DFT results

crystal; case; method; remark; result
Ge(100)-(2×1), with one H on each dimer atom, after replacing 1.6 H per nm² by Br; reaction H(surface) + HBr(g) → Br(surface) + H2(g), 1.28 nm² cell; RPBE//r2SCAN+rVV10; r2SCAN+rVV10 missed its lab check on metals; "mean reaction energy (from zero up to this coverage) -0.72 eV; mean reaction energy (from 0.8 per nm² up to this coverage) -0.71 eV"
initially bare Rh(100), after adsorbing 13.9 Br per nm²; reaction 1/2 Br2(g) → Br(surface), 1.15 nm² cell; rev-vdW-DF2//r2SCAN+rVV10; "r2SCAN+rVV10 missed its lab check; a rebuilt layer, which a real surface needn't reach; its electronic state is in doubt"; "mean reaction energy (from zero up to this coverage) -1.24 eV; mean reaction energy (from 10.5 per nm² up to this coverage) -0.30 eV"
initially bare Si(111), with adatoms and rest atoms (2×2), after adsorbing 2.6 F per nm²; reaction F(g) → F(surface), 1.53 nm² cell; rev-vdW-DF2//r2SCAN+rVV10; "r2SCAN+rVV10 missed its lab check on metals; a rebuilt layer, which a real surface needn't reach"; mean reaction energy (from zero up to this coverage) -5.81 eV
OH/H-terminated GaN(10-10) (OH on every top Ga, H on every top N) with 4.1 OH nm⁻² exchanged for Cl; reaction OH(surface) + HCl(g) → Cl(surface) + H2O(g), 0.99 nm² cell; rev-vdW-DF2//r2SCAN+rVV10; not checked against measurements; "mean reaction energy (from zero up to this coverage) -0.47 eV; mean reaction energy (from 2.0 per nm² up to this coverage) -0.42 eV"
rearranged, initially bare β-Si3N4(0001) with 1.3 N/nm² each replaced by 3 Br; reaction N(surface) + 3/2 Br2(g) → 3 Br(surface) + 1/2 N2(g), 1.50 nm² cell; RPBE//r2SCAN+rVV10; "not checked against measurements; a rebuilt layer, which a real surface needn't reach; its edge-sharing tetrahedra may be unusually reactive"; mean reaction energy (from zero up to this coverage) -6.25 eV
initially unpassivated ZrN(100) with oxygen adsorbed to an areal density of 9.5 atoms/nm²; reaction O(g) → O(surface), 0.84 nm² cell; rev-vdW-DF2//r2SCAN+rVV10; "not checked against measurements; a rebuilt layer, which a real surface needn't reach; the slab may be too thin"; mean reaction energy (from zero up to this coverage) -6.93 eV
initially unpassivated InP(110) with bromine adsorbed to an areal density of 5.4 atoms/nm²; reaction 1/2 Br2(g) → Br(surface), 1.47 nm² cell; RPBE//r2SCAN+rVV10; "r2SCAN+rVV10 missed its lab check on metals; a rebuilt layer, which a real surface needn't reach"; "mean reaction energy (from zero up to this coverage) -1.23 eV; mean reaction energy (from 4.1 per nm² up to this coverage) -1.02 eV"
initially bare Nb(110), after adsorbing 13.0 O per nm²; reaction 1/2 O2(g) → O(surface), 0.92 nm² cell; r2SCAN+rVV10; this method missed its lab check; "mean reaction energy (from zero up to this coverage) -4.83 eV; mean reaction energy (from 9.8 per nm² up to this coverage) -4.36 eV"
initially unpassivated GaAs(110) with fluorine adsorbed to an areal density of 1.5 atoms/nm²; reaction HF(g) → F(surface) + 1/2 H2(g), 1.35 nm² cell; r2SCAN+rVV10; "this method missed its lab check on metals; a rebuilt layer, which a real surface needn't reach"; mean reaction energy (from zero up to this coverage) -0.44 eV
initially clean w-ZnO(10-10) with 4.5 × 10¹⁴ adsorbed H atoms/cm²; reaction 1/2 H2(g) → H(surface), 1.34 nm² cell; RPBE//r2SCAN+rVV10; not checked against measurements; "mean reaction energy (from zero up to this coverage) -0.25 eV; mean reaction energy (from 1.5 per nm² up to this coverage) -0.27 eV"